First-principles data

Crystal  System  Method  Remark  Result
non-crystalline SiO2 with 4.1 surface OH groups per square nanometer  reaction Ru(PhEt)(Et-chd) → Ru(PhEt)* + Et-chd (Ru(PhEt)(Et-chd) = (1-ethyl-1,4-cyclohexadiene)(ethylbenzene)ruthenium) at a full inhibitor layer of (dimethylamino)trimethylsilane (bound by SiMe3(NMe2) + H* → SiC3H9* + C2H7N; 2.8 per nm²), supercell area of 1.45 nm²  optB88-vdW//r2SCAN+rVV10  not checked against measurements; one patch of a glass that a learned potential made; other bonds change too; the slab has a lower form  ΔE_r for non-interacting reactants going to non-interacting products 1.45 eV
bond cleavage in Si2H6* to yield SiH3SiH2* and H* on Ru(0001) with an acetylacetonate adlayer of 1.9 ligands nm⁻²  1.59 nm² cell, acac: acetylacetonate  rev-vdW-DF2  not checked against measurements; an adsorbate has partly split; it may split as it lands; an adsorbed state may be short-lived  energy of reaction with all species adsorbed separately -0.11 eV
elementary step MoOF3* → MoOF2* + F* on O-covered Mo(110) with 10.7 preadsorbed O atoms per nm²  A = 1.12 nm²  rev-vdW-DF2  this method puts whole depositions too far uphill; the layer rearranges into a higher form than its reference, and a lower one may exist; an adsorbed state may be short-lived; the layer has a lower arrangement that the search missed  energy of reaction with all species adsorbed separately -0.20 eV
decomposition of chemisorbed or physisorbed CH3CH(CH2)CH3 to surface-bound CH3CH(CH2)CH2 and H on Al/Ir-terminated IrAl(110)  -  r2SCAN+rVV10//rev-vdW-DF2  not checked against measurements  energy of reaction with all species adsorbed separately -0.33 eV
the reaction SiH2CH3* → SiHCH3* + H* on Sc/Si-terminated ScSi(010) (axes c < a < b)  -  RPBE//rev-vdW-DF2  not checked against measurements; the program warned about an electronic state  energy of reaction with all species adsorbed separately 0.11 eV
Al(C2H5)3Cl* + TiCl3* -> Al(C2H5)2Cl* + Ti(C2H5)Cl3* on γ-TiAl(110) with Al termination  -  rev-vdW-DF2  this method puts whole depositions too far uphill  energy of reaction with all species adsorbed separately -0.86 eV
amorphous Si2N2O substrate exposing 1.7 NH2, 3.4 OH and 3.4 NH sites per square nanometer  reaction aniline → NHPh* + H* (by N-H scission, opening one of the surface's Si-N bonds), supercell area of 1.18 nm²  HSE06-D3(BJ)//r2SCAN+rVV10  not checked against measurements; its edge-sharing tetrahedra may be unusually reactive; one patch of a glass that a learned potential made; the slab has a lower form  ΔE, separated reactants → adsorbed products -0.84 eV
surface reaction Mo(NH)Cl3(ads) → Mo(NH)Cl2(ads) + Cl(ads) on the Mo/N-terminated (001) plane of β-Mo2N  -  RPBE//rev-vdW-DF2  this method puts whole depositions too far uphill; the program warned about an electronic state  energy of reaction with all species adsorbed separately 0.20 eV